Simulation summary

According to HSE06 on r²SCAN geometries, an H atom (of a hydroxyl; nearest O at 0.982 and 2.01 Å; its O has Ga at 1.86 Å (which has 4 O), Zn at 1.92 Å (4 O)) at interstitial H (charge +1; as a hydroxyl; nearest metals Ga at 2.4 Å, Zn at 2.4 Å, In at 3.1 Å, Ga at 3.3 Å and Ga at 3.3 Å) in amorphous InGaZnO4 of low density (5.24 g/cm³) (remark: such values missed their lab check, which had only other elements; a learned potential made the glass) has a ²H NMR quadrupolar coupling parameter C_Q of 0.245 MHz and a ηQ of 0.10.
According to HSE06 on r²SCAN geometries, an H atom (neighbours Ga at 1.59 Å (which has 3 O), Zn at 1.94 Å (4 O); nearest O at 2.63 and 2.74 Å; H at 2.24 Å) at an O vacancy holding two H (charge 0; as two H on metals; the missing O was bonded to 2 In, 1 Ga and 1 Zn; nearest metals Zn at 1.9 Å, Ga at 2.1 Å, In at 2.5 Å, In at 3.1 Å and In at 3.6 Å) in a-In–Ga–Zn–O with cation ratio In:Ga:Zn = 3:2:1 (remark: such values missed their lab check, which had only other elements; a learned potential made the glass) has a ²H NMR quadrupolar coupling parameter C_Q of 0.080 MHz and a ηQ of 0.13.
At the LAK on r²SCAN geometries level, an H atom (neighbours Ga at 1.53 Å (which has 3 O), In at 2.27 Å (5 O); nearest O at 2.14 and 2.58 Å) at interstitial H (charge -1; as H on metal; nearest metals Ga at 1.5 Å, In at 2.3 Å, In at 2.5 Å, In at 3.3 Å and Ga at 3.4 Å) in amorphous In-Ga-O with In:Ga = 3:1 (remark: such values missed their lab check, which had only other elements; a learned potential made the glass; usually not the lowest form at this charge; includes a lasting rearrangement of the glass) shows a ²H NMR quadrupolar coupling parameter C_Q of 0.089 MHz and a ηQ of 0.27.
At the HSE06 on r²SCAN geometries level, an H atom (of a hydroxyl; nearest O at 0.967 and 2.74 Å; its O has Zn at 1.94 Å (which has 4 O), Zn at 2.14 Å (5 O), Zn at 2.16 Å (4 O)) at interstitial H (charge +1; as a hydroxyl; nearest metals Zn at 2.5 Å, Zn at 2.6 Å, Zn at 2.6 Å, Zn at 2.9 Å and Zn at 3.0 Å) in a-In–Ga–Zn–O with cation ratio In:Ga:Zn = 1:1:2 (remark: such values missed their lab check, which had only other elements; a learned potential made the glass; includes a lasting rearrangement of the glass) shows a ²H NMR quadrupolar coupling parameter C_Q of 0.301 MHz and a ηQ of 0.03.
According to r²SCAN, an H atom (of a hydroxyl; nearest O at 0.989 and 1.80 Å; its O has In at 2.16 Å (which has 6 O), In at 2.20 Å (5 O), Ga at 2.26 Å (6 O)) at interstitial H (charge +1; as a hydroxyl; nearest metals Ga at 2.3 Å, In at 2.5 Å, In at 2.5 Å, Ga at 2.7 Å and Ga at 2.9 Å) in amorphous In-Ga oxide (In:Ga = 1:2) (remark: such values missed their lab check, which had only other elements; a learned potential made the glass) has a ²H NMR quadrupolar coupling parameter C_Q of 0.218 MHz and a ηQ of 0.07.
At the HSE06 on r²SCAN geometries level, an H atom (neighbours In at 1.92 Å (which has 5 O), Zn at 2.04 Å (3 O), In at 2.13 Å (5 O); nearest O at 2.33 and 2.60 Å) at an O vacancy holding one H (charge -1; as H on metal; the missing O was bonded to 2 In and 2 Zn; nearest metals Zn at 2.0 Å, In at 2.1 Å, In at 2.3 Å, Zn at 2.4 Å and Ga at 2.7 Å) in amorphous In-Ga-Zn oxide (In:Ga:Zn = 2:1:2) (remark: such values missed their lab check, which had only other elements; a learned potential made the glass; it may ionize in a larger cell; metals trap two of the electrons, and in HSE06 such forms are almost never as stable as charge +1) shows a ²H NMR quadrupolar coupling parameter C_Q of -0.032 MHz and a ηQ of 0.82.
According to LAK on r²SCAN geometries, an H atom (of a hydroxyl; nearest O at 1.005 and 1.66 Å; its O has Ga at 1.98 Å (which has 5 O), Ga at 2.10 Å (5 O), In at 2.14 Å (6 O)) at interstitial H (charge +1; as a hydroxyl; nearest metals Ga at 2.5 Å, Ga at 2.6 Å, In at 2.7 Å, In at 2.8 Å and In at 2.9 Å) in amorphous In-Ga-O with In:Ga = 2:1 (remark: such values missed their lab check, which had only other elements; a learned potential made the glass) has a ²H NMR quadrupolar coupling parameter C_Q of 0.177 MHz and a ηQ of 0.03.
At the LAK on r²SCAN geometries level, an H atom (neighbours In at 1.72 Å (which has 5 O); nearest O at 2.38 and 2.66 Å) at interstitial H (charge -1; as H on metal; nearest metals In at 1.7 Å, Ga at 2.5 Å, Ga at 2.6 Å, Ga at 3.3 Å and Ga at 3.3 Å) in amorphous In-Ga-Zn oxide (In:Ga:Zn = 2:2:1) (remark: such values missed their lab check, which had only other elements; a learned potential made the glass; the structure isn't a minimum in HSE06; usually not the lowest form at this charge) shows a ²H NMR quadrupolar coupling parameter C_Q of 0.060 MHz and a ηQ of 0.25.
According to r²SCAN, an H atom (neighbours Zn at 1.76 Å (which has 4 O), In at 2.07 Å (5 O), In at 2.07 Å (5 O); nearest O at 2.58 and 2.72 Å) at an O vacancy holding one H (charge -1; as H on metal; the missing O was bonded to 3 In and 1 Zn; nearest metals Zn at 1.6 Å, In at 2.1 Å, In at 2.2 Å, In at 3.6 Å and In at 3.7 Å) in amorphous In-Ga-Zn oxide (In:Ga:Zn = 4:1:1) (remark: such values missed their lab check, which had only other elements; a learned potential made the glass; it may ionize in a larger cell; metals trap two of the electrons, and in HSE06 such forms are almost never as stable as charge +1; includes a lasting rearrangement of the glass) has a ²H NMR quadrupolar coupling parameter C_Q of -0.027 MHz and a ηQ of 0.66.
At the LAK on r²SCAN geometries level, an H atom (of a hydroxyl; nearest O at 1.025 and 1.43 Å; its O has Ga at 1.81 Å (which has 4 O), In at 2.09 Å (5 O)) at an O vacancy holding two H (charge +2; as one H on metal and a hydroxyl; the missing O was bonded to 1 Ga and 3 Zn; nearest metals Zn at 1.8 Å, Zn at 1.9 Å, Zn at 2.1 Å, Ga at 2.4 Å and In at 3.4 Å) in a-In–Ga–Zn–O with cation ratio In:Ga:Zn = 1:2:1 (remark: such values missed their lab check, which had only other elements; a learned potential made the glass) shows a ²H NMR quadrupolar coupling parameter C_Q of 0.132 MHz and a ηQ of 0.15.
According to r²SCAN, an H atom (neighbours Ga at 1.53 Å (which has 3 O); nearest O at 2.46 and 2.48 Å) at interstitial H (charge -1; as H on metal; nearest metals Ga at 1.5 Å, Ga at 2.3 Å, Zn at 2.5 Å, Zn at 3.0 Å and Ga at 3.1 Å) in a-In–Ga–Zn–O with cation ratio In:Ga:Zn = 1:1:4 (remark: such values missed their lab check, which had only other elements; a learned potential made the glass; usually not the lowest form at this charge) has a ²H NMR quadrupolar coupling parameter C_Q of 0.084 MHz and a ηQ of 0.06.
At the r²SCAN level, an H atom (of a hydroxyl; nearest O at 0.968 and 2.22 Å; its O has Zn at 2.05 Å (which has 4 O), Zn at 2.09 Å (4 O), Zn at 2.13 Å (5 O)) at interstitial H (charge +1; as a hydroxyl; nearest metals Zn at 2.3 Å, Zn at 2.4 Å, Zn at 2.5 Å, Zn at 2.6 Å and Zn at 2.7 Å) in amorphous In-Zn-O with In:Zn = 1:3 (remark: such values missed their lab check, which had only other elements; a learned potential made the glass) shows a ²H NMR quadrupolar coupling parameter C_Q of 0.295 MHz and a ηQ of 0.01.
At the LAK on r²SCAN geometries level, an H atom (neighbours In at 1.82 Å (which has 4 O), In at 1.94 Å (4 O); nearest O at 2.58 and 2.58 Å) at an O vacancy holding one H (charge +1; as H on metal; the missing O was bonded to 3 In and 1 Ga; nearest metals In at 2.0 Å, In at 2.2 Å, In at 2.3 Å, Ga at 2.8 Å and Zn at 3.2 Å) in amorphous In-Ga-Zn oxide (In:Ga:Zn = 3:1:2) (remark: such values missed their lab check, which had only other elements; a learned potential made the glass) shows a ²H NMR quadrupolar coupling parameter C_Q of 0.053 MHz and a ηQ of 0.57.
At the HSE06 on r²SCAN geometries level, an H atom (of a hydroxyl; nearest O at 1.017 and 1.58 Å; its O has Zn at 2.04 Å (which has 5 O), In at 2.14 Å (5 O), Zn at 2.14 Å (4 O)) at interstitial H (charge -1; as a hydroxyl; nearest metals Zn at 2.3 Å, Zn at 2.3 Å, In at 2.5 Å, Zn at 2.6 Å and Zn at 2.6 Å) in amorphous In-Zn-O with In:Zn = 1:5 (remark: such values missed their lab check, which had only other elements; a learned potential made the glass; it may ionize in a larger cell; metals trap two of the electrons, and in HSE06 such forms are almost never as stable as charge +1; includes a lasting rearrangement of the glass) shows a ²H NMR quadrupolar coupling parameter C_Q of 0.153 MHz and a ηQ of 0.09.
According to LAK on r²SCAN geometries, an H atom (neighbours Ga at 1.58 Å (which has 3 O), Ga at 2.06 Å (5 O); nearest O at 2.42 and 2.62 Å) at an O vacancy holding one H (charge +1; as H on metal; the missing O was bonded to 3 Ga; nearest metals Ga at 1.8 Å, Ga at 2.0 Å, Ga at 2.0 Å, Zn at 3.2 Å and Ga at 3.4 Å) in amorphous Ga-Zn-O with Ga:Zn = 5:1 (remark: such values missed their lab check, which had only other elements; a learned potential made the glass; includes a lasting rearrangement of the glass) has a ²H NMR quadrupolar coupling parameter C_Q of 0.082 MHz and a ηQ of 0.24.
At the HSE06 on r²SCAN geometries level, an H atom (neighbours In at 1.84 Å (which has 4 O), In at 1.99 Å (4 O); nearest O at 2.79 and 2.84 Å) at an O vacancy holding one H (charge +1; as H on metal; the missing O was bonded to 3 In and 1 Zn; nearest metals In at 2.1 Å, In at 2.2 Å, Zn at 2.4 Å, In at 2.8 Å and In at 3.4 Å) in a-In–Ga–Zn–O with cation ratio In:Ga:Zn = 10:1:1 (remark: such values missed their lab check, which had only other elements; a learned potential made the glass) shows a ²H NMR quadrupolar coupling parameter C_Q of 0.058 MHz and a ηQ of 0.20.
According to r²SCAN, an H atom (neighbours Ga at 1.58 Å (which has 2 O), In at 2.17 Å (5 O); nearest O at 2.40 and 2.66 Å) at an O vacancy holding two H (charge 0; as two H on metals; the missing O was bonded to 2 In, 1 Ga and 1 Zn; nearest metals In at 1.8 Å, Ga at 2.1 Å, Zn at 2.4 Å, In at 2.4 Å and In at 3.4 Å) in a-In–Ga–Zn–O with cation ratio In:Ga:Zn = 2:3:1 (remark: such values missed their lab check, which had only other elements; a learned potential made the glass) has a ²H NMR quadrupolar coupling parameter C_Q of 0.083 MHz and a ηQ of 0.07.
According to r²SCAN, an H atom (neighbours Zn at 1.73 Å (which has 3 O), In at 2.14 Å (5 O), In at 2.23 Å (5 O); nearest O at 2.67 and 2.71 Å) at an O vacancy holding one H (charge +1; as H on metal; the missing O was bonded to 3 In and 1 Zn; nearest metals Zn at 2.0 Å, In at 2.2 Å, In at 2.2 Å, In at 2.7 Å and Zn at 3.3 Å) in amorphous In-Zn-O with In:Zn = 1:1 (remark: such values missed their lab check, which had only other elements; a learned potential made the glass) has a ²H NMR quadrupolar coupling parameter C_Q of 0.033 MHz and a ηQ of 0.59.
At the HSE06 on r²SCAN geometries level, an H atom (neighbours In at 1.82 Å (which has 3 O), In at 1.99 Å (4 O); nearest O at 2.60 and 2.64 Å) at an O vacancy holding one H (charge +1; as H on metal; the missing O was bonded to 2 In, 1 Ga and 1 Zn; nearest metals In at 2.1 Å, In at 2.2 Å, Ga at 2.2 Å, Zn at 2.6 Å and Zn at 3.6 Å) in a-In–Ga–Zn–O with cation ratio In:Ga:Zn = 1:3:2 (remark: such values missed their lab check, which had only other elements; a learned potential made the glass) shows a ²H NMR quadrupolar coupling parameter C_Q of 0.059 MHz and a ηQ of 0.32.
According to HSE06 on r²SCAN geometries, an H atom (neighbours Zn at 1.70 Å (which has 3 O), In at 2.08 Å (5 O), In at 2.17 Å (4 O); nearest O at 2.59 and 2.66 Å) at an O vacancy holding one H (charge +1; as H on metal; the missing O was bonded to 3 In and 1 Zn; nearest metals Zn at 1.9 Å, In at 2.2 Å, In at 2.4 Å, In at 2.6 Å and In at 3.5 Å) in a-In–Ga–Zn–O with cation ratio In:Ga:Zn = 2:1:1 (remark: such values missed their lab check, which had only other elements; a learned potential made the glass) has a ²H NMR quadrupolar coupling parameter C_Q of 0.045 MHz and a ηQ of 0.54.
At the r²SCAN level, an H atom (of a hydroxyl; nearest O at 0.972 and 2.64 Å; its O has In at 2.20 Å (which has 5 O), In at 2.25 Å (5 O)) at an O vacancy holding two H (charge +2; as one H on metal and a hydroxyl; the missing O was bonded to 4 In; nearest metals In at 2.1 Å, In at 2.3 Å, In at 2.6 Å, In at 2.6 Å and In at 3.3 Å) in a-In–Ga–Zn–O with cation ratio In:Ga:Zn = 4:2:3 (remark: such values missed their lab check, which had only other elements; a learned potential made the glass) shows a ²H NMR quadrupolar coupling parameter C_Q of 0.286 MHz and a ηQ of 0.04.
According to r²SCAN, an H atom (neighbours Zn at 1.81 Å (which has 3 O), Zn at 1.83 Å (2 O), Zn at 1.84 Å (3 O); nearest O at 2.83 and 2.91 Å) at an O vacancy holding one H (charge -1; as H on metal; the missing O was bonded to 4 Zn; nearest metals Zn at 1.8 Å, Zn at 1.8 Å, Zn at 2.2 Å, Zn at 2.7 Å and Zn at 3.3 Å) in amorphous Ga-Zn-O with Ga:Zn = 1:5 (remark: such values missed their lab check, which had only other elements; a learned potential made the glass; metals trap two of the electrons, and in HSE06 such forms are almost never as stable as charge +1) has a ²H NMR quadrupolar coupling parameter C_Q of -0.038 MHz and a ηQ of 0.14.
According to r²SCAN, an H atom (of a hydroxyl; nearest O at 0.978 and 1.90 Å; its O has Ga at 1.87 Å (which has 5 O), In at 2.19 Å (5 O)) at interstitial H (charge +1; as a hydroxyl; nearest metals Ga at 2.4 Å, Ga at 2.5 Å, In at 2.7 Å, Ga at 2.8 Å and Ga at 3.0 Å) in amorphous In-Ga-O with In:Ga = 1:5 (remark: such values missed their lab check, which had only other elements; a learned potential made the glass) has a ²H NMR quadrupolar coupling parameter C_Q of 0.255 MHz and a ηQ of 0.06.
According to HSE06 on r²SCAN geometries, an H atom (neighbours Ga at 1.57 Å (which has 4 O); nearest O at 2.47 and 2.57 Å) at interstitial H (charge -1; as H on metal; nearest metals Ga at 1.6 Å, Ga at 2.8 Å, Ga at 2.9 Å, Ga at 3.0 Å and Ga at 3.2 Å) in non-crystalline Ga2O3 (remark: such values missed their lab check, which had only other elements; a learned potential made the glass; usually not the lowest form at this charge) has a ²H NMR quadrupolar coupling parameter C_Q of 0.070 MHz and a ηQ of 0.09.